Calculated properties

Compound	Space group	Case	Method	Remark	Result
rhombohedral BiFeO3	-	Sr_Bi center, 1 out of 8	MS-PBEl	doubtful: it includes the strain energy of another functional's geometry	energy of substitution -3.68 eV
SrAu4Zn6	P-6m2	neutral Zn_Au center (8-fold site), cell size N_atoms = 33	vdW-DF-cx	-	electronic DOS in a window of about ±0.4 eV centered on the Fermi energy 0.364 states/eV per atom